Computed values

According to DFT-r2SCAN, the (110) surface of Ti2Si3 (Pmmn) has an E_surf of 1.70 J/m².

According to DFT-r2SCAN, a neutral Nb vacancy defect in orthorhombic Ta₂NbPt₃ (Pmma) (μ_Nb at the Nb-rich limit) has a defect formation energy of 2.27 eV.

At the DFT-r2SCAN level, YRh3 (P63/mmc) shows a bulk modulus of 181 GPa.

At the DFT-r2SCAN level, CuZr4S8 (P3m1) shows a net magnetization of 0.00 μ_B/atom.